ZrNbAl4 [F-43m] by r²SCAN → electric field gradient Vzz at Zr 0.00 ×10²¹ V/m², electric field gradient Vzz at Nb 0.00 ×10²¹ V/m², electric field gradient Vzz at Al 0.32 ×10²¹ V/m², Al quadrupolar asymmetry parameter ηQ 0.00, Al quadrupolar coupling magnitude 1.13 MHz, frequency of the uppermost Al NQR line 0.339 MHz
LaIrSiH [P4/nmm] by r²SCAN → electric field gradient Vzz at H -0.05 ×10²¹ V/m², H quadrupolar asymmetry parameter ηQ 0.00, H quadrupolar coupling magnitude 0.0035 MHz, frequency of the uppermost H NQR line 0.0026 MHz
Cl1 I1 O1 Rb4 [No. 63] by r²SCAN+rVV10 → electric field gradient Vzz at O 0.99 ×10²¹ V/m², O quadrupolar asymmetry parameter ηQ 0.07, O quadrupolar coupling magnitude 0.613 MHz, frequency of the uppermost O NQR line 0.184 MHz, electric field gradient Vzz at I -4.21 ×10²¹ V/m², I quadrupolar asymmetry parameter ηQ 0.34
Cu3 La2 Rh1 [No. 25] by r²SCAN → electric field gradient Vzz at Rh 6.18 ×10²¹ V/m², Rh quadrupolar asymmetry parameter ηQ 0.21